At the r2SCAN meta-GGA level, the •Si≡C3 defect near the SiO2/4H-SiC(1-100) interface (0.2 Å into the 4H-SiC from interface 1, total charge 0, reaction: Si• + HF → Si-F + H) (remark: one path at one site in one model; the released atom ends up bonded, not free; not checked against measurements) shows a relative energy of the initial state (zero: separated neutral dangling bond and HF gas molecule) of -0.41 eV.
According to HSE06 hybrid DFT, Si DB with N_2O backbonding near the Si2N2O/Si(001) interface (3.4 Å into the amorphous Si2N2O from interface 2, total charge 0, reaction: Si• + HF → Si-F + H) (remark: one path at one site in one model; the released atom ends up bonded, not free; an end point may not be fully relaxed; the path dips below its start; the reactants have a lower arrangement; not checked against measurements) has a relative energy of the initial state (zero: separated neutral dangling bond and HF gas molecule) of 0.36 eV.
At the r2SCAN+rVV10 level, a Ge DB (Ge_2Si back-bonded) near SiO2/relaxed Si0.25Ge0.75(001) (0.5 Å into the Si0.25Ge0.75 from interface 2, total charge 0, reaction: Ge• + HF → Ge-F + H) (remark: one path at one site in one model; the released atom ends up bonded, not free; not checked against measurements) shows a relative energy of the initial state (zero: separated neutral dangling bond and HF gas molecule) of -0.30 eV, a TS energy referenced to the separated reactants, neutral dangling bond and gas-phase HF of 0.89 eV and a final-state energy, EFS, with the bare neutral dangling bond and HF in the gas phase as the energy zero of -0.47 eV.
According to RPBE, the near-interface indium dangling bond (backed by two arsenic atoms and one oxygen atom) in a stack of HfO2 on indium-terminated InAs(001) (0.3 Å into the InAs from interface 1, the upper cation-terminated (001) face of InAs against HfO2, total charge 0, reaction: among the atoms of In• + HF, a step that breaks As-In and F-H and forms As-H) (remark: one path at one site in one model; not checked against measurements) has a relative energy of the initial state (zero: separated neutral dangling bond and HF gas molecule) of 0.54 eV and a final-state energy, EFS, with the bare neutral dangling bond and HF in the gas phase as the energy zero of 0.25 eV.
According to LC-ωPBE, a near-interface Ga dangling bond backed by three N, HfO2 on GaN(0001) (0.7 Å into the GaN from interface 1, the Ga face, (0001), of GaN against HfO2, total charge 0, reaction: Ga• + HF → Ga-F + H) (remark: one path at one site in one model; the released atom ends up bonded, not free; not checked against measurements) has a relative energy of the initial state (zero: separated neutral dangling bond and HF gas molecule) of -0.11 eV and a TS energy referenced to the separated reactants, neutral dangling bond and gas-phase HF of 0.58 eV.
At the LC-ωPBE level, a Si dangling bond (backed by three Si, a model of the Pb1 centre) near the interface of SiO2 on Si(001) (model 2) (1.1 Å into the Si from interface 2, total charge 0, reaction: Si• + HF → Si-F + H) (remark: one path at one site in one model; the released atom ends up bonded, not free; an end point may not be fully relaxed; not checked against measurements) shows a relative energy of the initial state (zero: separated neutral dangling bond and HF gas molecule) of 0.05 eV and a TS energy referenced to the separated reactants, neutral dangling bond and gas-phase HF of 1.58 eV.